First-principles data

Within DFT (r2SCAN), As4 In6 P1 Sb1 in P3m1, trigonal is found to have a lowest q = 0 optical phonon frequency ν_opt (minus sign if imaginary) of 26.34 cm⁻¹.
Cs2 F5 Mo1 O1 in I4mm, tetragonal (-2.4% biaxial strain in the (001) plane) was studied in DFT (r2SCAN), where its mean atomic volume equals 20.7 Å³/atom.
Within DFT (r2SCAN), Cd1 Cl6 Na1 Rb1 Sn1 in R3, rhombohedral is found to have an effective mass of electrons of 0.53 m0.
NaBC in P63/mmc was studied in r2SCAN+D3(BJ)-ATM, where its calculated energy gap equals 1.39 eV.
CaSnTe2 (calcium tin telluride) in P4/mmm, tetragonal was studied in PET-MAD-S 1.6 (machine-learned potential), where its lowest q = 0 optical phonon frequency ν_opt (minus sign if imaginary) equals -34.76 cm⁻¹.
Al1 B3 N4 in P-4m2, tetragonal (+1.2% biaxial strain in the (001) plane) was studied in DFT (r2SCAN), where its calculated energy gap equals 3.91 eV.
SrPd2P2 (strontium palladium phosphide) in P4/mmm, tetragonal was studied in DFT-LDA, where its formation energy from the elements equals -0.90 eV per atom.
Within r2SCAN+D3(BJ), Pt2 S1 Se5 Zr1 in P3m1, trigonal (+2.25% uniaxial strain along [0001]) is found to have a lattice constant a of 3.700 Å, a length of lattice vector c of 16.91 Å, a density ρ of 7.521 g/cm³, a mean nearest-neighbor separation of 2.546 Å, a distance from sulfur to the closest atom in its first coordination shell of 2.435 Å and a maximum first-shell S–neighbour separation r_max of 2.435 Å.
NbWRu6Si4 (niobium tungsten ruthenium silicide) in I4/mmm, tetragonal (+0.5% uniaxial strain along [001]) was studied in hybrid DFT (HSE06), where its mean atomic volume equals 13.1 Å³/atom.
Within DFT (PBEsol), Mg3ZnNi2In3 in P-62m is found to have an incompressibility of 77 GPa.
Within PET-OMat-S (machine-learned potential), ScSeH in P-6m2 is found to have an incompressibility of 81 GPa.
Within GFN1-xTB (tight binding), InAl2P2As in P3m1 is found to have a G_VRH of 25.73 GPa, a Young's modulus (Voigt–Reuss–Hill average) of 68.29 GPa, an elastic stiffness coefficient c11 of 103.4 GPa, an elastic stiffness coefficient c12 of 47.40 GPa, an elastic stiffness coefficient c13 of 41.88 GPa and an elastic stiffness coefficient c33 of 123.8 GPa.
Cs1 H2 I4 Na1 in I422, tetragonal was studied in PET-MAD-S 1.6 (machine-learned potential), where its mean atomic volume equals 36.7 Å³/atom.
the Cu-Ag-Zn compound Cu2Ag2Zn in I4/mmm, tetragonal was studied in DFT (r2SCAN), where its density of states within about 0.2 eV of the Fermi energy equals 0.271 states/eV per atom.
the V-Pt-Ga compound V2PtGa in P4/mmm, tetragonal was studied in r2SCAN+SOC, where its formation energy from the elements equals -0.47 eV per atom.
Within DFT (PBEsol), As1 Ca2 Mg2 Sb3 Sr2 in Cm, monoclinic is found to have an effective mass of electrons of 0.27 m0.
Within hybrid DFT (HSE06), Ba2 Pb1 S1 Sr1 Te3 in Pm, monoclinic is found to have a calculated energy gap of 2.63 eV.
Within hybrid DFT (HSE06), Mg2CuAlSe4 (magnesium copper aluminum selenide) in I-42m, tetragonal (-3% biaxial strain in the (100) plane) is found to have a calculated energy gap of 2.77 eV.
TiPdNiGa in F-43m was studied in DFT (r2SCAN), where its formation energy from the elements equals -0.57 eV per atom.
Within DFT (r2SCAN), β-HfNCl is found to have a mean atomic volume of 17.6 Å³/atom.
the Fe-Rh-In compound FeRh2In in P4/mmm, tetragonal (at 9 GPa) was studied in SevenNet-l3i5 (machine-learned potential) (remark: doubtful: it relaxed to a cell whose proportions differ from the given one's by over 8%; without LO-TO splitting), where its top zone-centre optical mode equals 218 cm⁻¹.
Fr2ScInI6 in Fm-3m was studied in DFT (PBEsol) (remark: without LO-TO splitting), where its top zone-centre optical mode equals 198 cm⁻¹.
the Ca-In-Sn compound CaInSn4 in C2/m, monoclinic was studied in hybrid DFT (HSE06), where its density of states within about 0.4 eV of the Fermi energy equals 0.377 states/eV per atom.
Within hybrid DFT (HSE06), Ta8ZrNb3 in C2/m is found to have a calculated energy gap of 0.00 eV.